First-principles data

Calculations on a neutral vacant iodine site (Va_I) in cubic Ca3PI3 in Pm-3m (28 atoms/cell) with DFT (PBE) yield a total spin magnetic moment of the cell of 1 μB and a maximum site-projected spin moment of 0.020 μB.
With DFT-LDA, we obtain for the (010) surface of ZnTiMoO6 in Cm (5.5 Å film) a mean NN distance of 1.812 angstrom, a film thickness measured between the outermost atomic centers of 5.864 angstrom and a shortest interatomic distance d_min of 1.676 angstrom.
With r2SCAN+rVV10, we obtain for a cadmium-for-aluminum substitution (Cd_Al) (site 1 of 7) in monoclinic Al13Os4 in C2/m (7.69% Cd substitution) a density of electronic states g(E) within roughly 0.4 eV on either side of the Fermi level of 0.248 states/eV per atom.
Calculations on the (110) surface of ZnSnSb2 in I-42d (6.8 Å film) with HSE06 hybrid DFT yield an EA of 4.59 eV.
Experimentally, InSb (F-43m) has an ionisation energy of 4.77 eV. With DFT (PBEsol), we obtain for the (10-10) surface of wurtzite InSb in P63mc (8.0 Å film) an ionization potential (IP) of 4.60 eV.
Calculations on a neutral carbon-on-nitrogen antisite (C_N) (site 1 of 6) in monoclinic Hf6ZrTiC2N6 in Pm (32 atoms/cell) with r2SCAN meta-GGA yield a density of electronic states g(E) within roughly 0.4 eV on either side of the Fermi level of 0.291 states/eV per atom.
Calculations on a gallium-for-silicon substitution (Ga_Si) (next to 3 Hf and 6 Rh) in trigonal Hf3Rh3Si2Ge in P3 (1 out of 6) with DFT-LDA yield a density of electronic states g(E) within roughly 0.4 eV on either side of the Fermi level of 0.564 states/eV per atom.
With DFT-LDA, we obtain for W3Pd3Si2Ge in P-6 an average volume per atom of 14.2 A^3/atom.
With DFT-LDA, we obtain for a neutral O vacancy (site 2 of 2) in HfZrSi2O8 in I-4m2 (36-atom cell, from the pure elements) (remark: doubtful) a formation energy E_f of 6.29 eV.
Calculations on orthorhombic WPdSi in Pnma with PET-MAD-S 1.6 (machine-learned potential) (remark: doubtful: it relaxed to a cell whose proportions differ from the given one's by over 8%) yield an E_form of -0.19 eV per atom.
Calculations on the monoclinic GaAlB2N4 (010) surface in Cm (4.2 Å thick film) with DFT (PBE) yield an ionization potential (IP) of 5.46 eV.
Calculations on a (10-10)-oriented surface of hexagonal Li3Bi (lithium bismuthide) in P63/mmc (8.3 Å thick film) with DFT (PBE) yield a surface energy per unit area of 0.86 J m⁻².
With PBE+D3(BJ), we obtain for trigonal Ge2SiC in P3m1 a density of electronic states g(E) within roughly 0.2 eV on either side of the Fermi level of 0.151 states/eV per atom and a Fermi velocity averaged over the Fermi surface of 4.000 10⁵ m/s.
Calculations on a neutral tantalum-on-silicon antisite (Ta_Si) in hexagonal TaSiC2 in P63mc (32-atom supercell, referenced to the pure elements) with PET-MAD-S 1.6 (machine-learned potential) yield a formation energy E_f of -0.16 eV.
Calculations on Sb substituting for P in LaRu2P2 in I4/mmm (1 in 10) with r2SCAN meta-GGA yield a density of electronic states g(E) within roughly 0.4 eV on either side of the Fermi level of 0.464 states/eV per atom.
With PET-OMAD-S (machine-learned potential), we obtain for Mo substituting for Zr in HfZrC2 in R-3m (under +1% of biaxial strain in the (0001) plane ({111} on the underlying cubic axes), 1 in 8) an energy of substitution of 1.78 eV.
With DFT (PBE), we obtain for a sheet of trigonal HfSSe in P-3m1 (2L) (remark: doubtful) an EA of 5.22 eV.
Calculations on the tetragonal In3AsSb2 (100) surface in I-4m2 (4.5 Å thick film) with PET-OMat-S (machine-learned potential) yield a surface energy per unit area of 0.32 J m⁻².
As measured, GaN (wurtzite, P63mc) has an electron affinity of 4.1 eV (298 K). Calculations on the zinc-blende gallium nitride (110) surface in F-43m (4.8 Å thick film) with DFT (PBE) yield an EA of 4.34 eV.
With optB88-vdW, we obtain for rhombohedral GeBiSbTe4 in R3m (remark: doubtful: it includes the strain energy of another functional's geometry) an E_form of -0.15 eV per atom.
Calculations on tetragonal CaSnTe2 in P4/mmm with DFT-LDA yield a K0 of 49 GPa.
Calculations on a (0001) film of La (lanthanum) (~9 Å thick, outermost La replaced by Sc) with DFT (PBEsol) yield a workfunction of 3.35 eV.
Calculations on monoclinic CdZn2O3 in Cm with HSE06@PBE yield a calculated widest gap in the density of states around EF of 1.785 eV and a calculated energy of the lowest unoccupied state relative to the highest occupied state of 1.785 eV.
Calculations on a neutral N vacancy in rock-salt HfN in Fm-3m (32-atom cell, N-rich) with MACE-MPA-0 (machine-learned potential) yield a formation energy E_f of 3.16 eV.